DFT results

Compound	Case	Functional	Remark	On-site force constant of F (softest direction) [eV/Å²]	On-site force constant of F (intermediate direction) [eV/Å²]	On-site force constant of F (stiffest direction) [eV/Å²]
4H-silicon carbide	fluorine in an interstitial position, 4H polytype, charge +1	PBEsol	rough, as an atom is too loosely held to be harmonic	1.4	5.6	36.5